Simulation summary

| crystal | space group | case | method | remark | substitutional energy [eV] |
|---|---|---|---|---|---|
| Pb3SnS4 | Pmn21 | Se substituting for S (site 2 of 3), 1 in 16 | vdW-DF-cx | doubtful: it includes the strain energy of another functional's geometry | 0.37 |
| SnRh2BaAs | I4mm | Zn-on-As substitution (Zn_As), site fraction 1/5 | BEEF-vdW | doubtful: it includes the strain energy of another functional's geometry | 1.00 |
| Pd3Pt4TiSi8 | Pm | Co-on-Pt substitution (Co_Pt) (site 3 of 4), site fraction 1/8 | DFT-HSE06 | - | 1.20 |
| Bi2Pd | Fm-3m | Mg substituting for Bi, 1 in 16 | r2SCAN+SOC | doubtful: it includes the strain energy of another functional's geometry | -0.59 |
| stannite Cu2HgSnSe4 | I-42m | Ti substituting for Cu, 1 in 8 | DFT-r2SCAN | - | -0.38 |
| D03 GaFe3 | - | Ni-on-Ga substitution (Ni_Ga), site fraction 1/8 | DFT-PBEsol | - | 0.94 |
| ZrHf2S4Se2 | - | Sc-on-Zr substitution (Sc_Zr) in a sheet, site fraction 1/4 | DFT-PBEsol | doubtful | 0.27 |
| MoNi3 | P63/mmc | Co substituting for Mo, 1 in 6 | DFT-PBEsol | - | 0.15 |
| Au4RhBa8 | R-3m | Pt-on-Au substitution (Pt_Au) (site 1 of 2), site fraction 1/8 | PET-MAD-S 1.6 (machine-learned potential) | - | -0.05 |
| weberite (AlMgNa2F7) | - | O-on-F substitution (O_F) (next to 1 Al), site fraction 1/28 | DFT-HSE06 | - | 4.05 |
| NaHgPbSb | F-43m | Sn substituting for Sb, 1 in 8 | DFT-r2SCAN | doubtful | 0.57 |
| Cu3Au2 | P4/m | Ag-on-Au substitution (Ag_Au), site fraction 1/12 | DFT-r2SCAN | - | 0.32 |
| SnSi9 | I-4 | Ga-on-Sn substitution (Ga_Sn), site fraction 1/4 | DFT-PBEsol | doubtful | 0.13 |
| Nb3Sr2KO9 | P-3m1 | Ca-on-Sr substitution (Ca_Sr), site fraction 1/4 | DFT-r2SCAN | - | 0.51 |
| calcium titanate-type Al2MgO4 | - | Rh-on-Al substitution (Rh_Al), site fraction 1/12 | DFT-r2SCAN | - | 6.38 |
| Ta2ZnN4 | I41/amd | Ga-on-Zn substitution (Ga_Zn), site fraction 1/4 | OFR2 | doubtful: it includes the strain energy of another functional's geometry | -0.55 |
| Al2Ta5TiC4 | P-3m1 | vanadium-on-Ta substitution (site 2 of 3), site fraction 1/20 | DFT-r2SCAN | - | 0.25 |
| PbSn3Te4 | Cmmm | Cu substituting for Sn (site 1 of 2), 1 in 12 | DFT-PBEsol | - | 1.11 |
| ZrO2 | Pca21 | Pt substituting for Zr, 1 in 16 | MACE-MPA-0+D3(BJ) (machine-learned potential) | - | 9.74 |
| InAu2Ca | Fm-3m | Cd-on-Au substitution (Cd_Au), site fraction 1/16 | PET-OMAD-S (machine-learned potential) | - | 0.46 |
| NbS | P-3m1 | Cd substituting for Nb, 1 in 18 | r2SCAN+SOC | doubtful: it includes the strain energy of another functional's geometry | 1.92 |
| Ca5Ge3 | I4/mcm | Pb-on-Ge substitution (Pb_Ge) (8-fold site), site fraction 1/12 | PET-MAD-S 1.6 (machine-learned potential) | - | -0.27 |
| Ir4Ba3Ge16 | Fmmm | Sr-on-Ba substitution (Sr_Ba) (18-fold site), site fraction 1/6 | PET-OMAD-S (machine-learned potential) | - | 0.27 |
| InPtF6 | C2/m | Zn-on-In substitution (Zn_In), site fraction 1/4 | HSE06+D3(BJ) | doubtful: the cell isn't fully relaxed | -0.40 |
| RbSb | P21/c | S substituting for Sb (8-fold site), 1 in 16 | DFT (LDA) | doubtful: it includes the strain energy of another functional's geometry | -0.45 |
| perovskite YGaO3 | Pnma | Al substituting for Ga, 1 in 8 | DFT-r2SCAN | - | -3.10 |
| fcc Ti | - | substitutional Ta (Ta_Ti), site fraction 1/27 | DFT-PBEsol | - | 0.24 |
| InV4C2Sb | P-6m2 | Zn-on-In substitution (Zn_In), site fraction 1/4 | PET-OMAD-S (machine-learned potential) | - | 0.15 |
| A15 SnMo3 | - | Al-on-Sn substitution (Al_Sn), site fraction 1/8 | DFT-r2SCAN | - | -1.32 |
| ferroelectric TaLiO3 | R3c | Ba-on-Ta substitution (Ba_Ta), site fraction 1/8 | DFT (LDA) | doubtful: it includes the strain energy of another functional's geometry | 10.59 |
| Al2WTi3 | P4/mmm | Re-on-W substitution (Re_W), site fraction 1/4 | optB88-vdW | doubtful: it includes the strain energy of another functional's geometry | -0.76 |
| rock-salt GaN | Fm-3m | Hf-on-Ga substitution (Hf_Ga), site fraction 1/27 | PET-OMat-S (machine-learned potential) | - | -3.44 |